Computed values

reaction Cu(P(CH3)3)(acac)* + O* → Cu(CH3C(O)CHC(CH2)O)(P(CH3)3)* + OH* on Cu(111), acac: acetylacetonate
functional: RPBE//rev-vdW-DF2
remark: this method puts whole depositions too far uphill
ΔE of reaction with adsorbates at infinite separation: 0.11 eV

dissociation of adsorbed CF into C* and F* on Ru(0001)
functional: RPBE//rev-vdW-DF2
remark: not checked against measurements
ΔE of reaction with adsorbates at infinite separation: -0.17 eV

AlCl₂* → AlCl* + Cl* on Ni(111)
functional: RPBE//rev-vdW-DF2
remark: this method puts whole depositions too far uphill
ΔE of reaction with adsorbates at infinite separation: -0.11 eV

reaction CH* → C* + H* on Si/Ti-terminated C54-TiSi2(131) (axes a < b < c)
functional: r2SCAN+rVV10//rev-vdW-DF2
remark: not checked against measurements; the surface itself rearranges
ΔE of reaction with adsorbates at infinite separation: 0.84 eV

otherwise adsorbate-free Si(001)-(2×1), reaction BH2* → BH* + H* (decomposition of an adsorbed fragment; the group's H moves to a surface Si atom that is three or more bonds from its site, and its B atom bonds to a surface Si atom that is two bonds from its site) at neighbouring atoms of two dimers in one row (Si-BH2 and Si-H), 2.36 nm² cell
functional: HSE06-D3(BJ)//r2SCAN+rVV10
remark: not checked against measurements; a state with two lone dangling bonds may have a lower, spin-polarized form; the reference surface isn't in its lowest form; the surface rearranged as it relaxed
E_rxn: -0.66 eV

Mo(C₂H₄)F₅* fragmentation step giving MoF₅* + C₂H₄* on an Mo(110) slab
functional: rev-vdW-DF2
remark: this method puts whole depositions too far uphill
ΔE of reaction with adsorbates at infinite separation: -1.32 eV

reaction Ti(N(CH3)2)(NH2)(Cp)* → Ti(N(CH3)2)(Cp)* + NH2* on N/Ti-terminated TiN(100)
functional: RPBE//rev-vdW-DF2
remark: this method puts whole depositions too far uphill
ΔE of reaction with adsorbates at infinite separation: 0.88 eV

Ta(CH₃CH(CH₂)CH₃)Br₄* + H* → TaBr₄* + CH₃CH(CH₃)CH₃* on the Al-terminated Al₃Ta(110) surface
functional: rev-vdW-DF2
remark: this method puts whole depositions too far uphill
ΔE of reaction with adsorbates at infinite separation: -1.77 eV

reaction Al(EtCp)Cl* → Al(EtCp)* + Cl* on Al/Ir-terminated IrAl(110)
functional: RPBE//rev-vdW-DF2
remark: this method puts whole depositions too far uphill
ΔE of reaction with adsorbates at infinite separation: 0.15 eV

amorphous SiO2 with 4.1 OH per nm², reaction O-H* + Hf(NMe2)4 → O-Hf(NMe2)3* + HNMe2 (Hf(NMe2)4 = tetrakis(dimethylamido)hafnium) at a full inhibitor layer of 1,3-diisopropylimidazol-2-ylidene (bound by IiPr + H* → C9H17N2*; 0.7 per nm²), 1.45 nm² cell
functional: rev-vdW-DF2//r2SCAN+rVV10
remark: not checked against measurements; one patch of a glass that a learned potential made; the slab has a lower form
reaction energy before product desorption, relative to the separated reactants: -2.03 eV
reaction energy from the separated reactants to the separated products: -1.46 eV

otherwise H-covered Al0.25Ga0.75N(0001), reaction CH3* + H* → CH4(g) (recombinative desorption) at two neighbouring top atoms (Ga-CH3 and Ga-H), H on three top atoms in four, 1.04 nm² cell
functional: rev-vdW-DF2//r2SCAN+rVV10
remark: not checked against measurements; one random arrangement of the alloy
reaction energy ΔEr to the isolated products: 1.96 eV
ΔEr to the adsorbed product state, prior to desorption: 1.72 eV
energy cost of desorbing the gaseous product from the surface: 0.24 eV

reaction cod* → cyclo[CCH2CH2CHCHCH2CH2CH]* + H* on Ir(111), cod: 1,5-cyclooctadiene
functional: RPBE//rev-vdW-DF2
remark: not checked against measurements
ΔE of reaction with adsorbates at infinite separation: -0.35 eV